With r2SCAN meta-GGA, we obtain for Zn₄MnSe₅ (zinc manganese selenide) (#8) a G of 26.0 GPa, an E of 68.5 GPa, a lateral contraction ratio ν of 0.32, a theoretical density of 5.09 g/cm3, a bulk modulus of 62.4 GPa and a Ranganathan–Ostoja-Starzewski anisotropy index of 0.78. Experimentally, Zn0.8Mn0.2Se (alloy, wurtzite, P63mc) has a density of 5.0685 g/cm³ (X-ray density, X-ray diffraction).